DFT results

Within ωB97M-V//ωB97X-D3(BJ), the gas-phase dissociative ionization e⁻ + Cu(OMe) → Cu + OCH3⁺ (rearranged) + 2 e⁻ (remark: not checked against measurements) is found to have a 0 K thermochemical threshold energy of 9.64 eV.
Li on Zn's site next to interstitial H in InGaZnO4 in P2/m (Ga and Zn ordered in rows, charge +1, spin 1/2, about C1 symmetry, nucleus: Zn with 4 O at 1.93 to 1.98 Å, 2.53 Å from the atom with the most spin) was studied in HSE06 hybrid DFT, where its ⁶⁷Zn quadrupolar coupling constant CQ equals -7.34 MHz, its electric field gradient asymmetry parameter equals 0.18, its Voronoi atomic spin population ρ equals 0.007 electrons, its atomic s spin population ρs (PAW sphere) equals -0.004 electrons, its site-projected net spin of p character (PAW sphere) equals -0.005 electrons and its atomic d spin population ρd (PAW sphere) equals 0.017 electrons.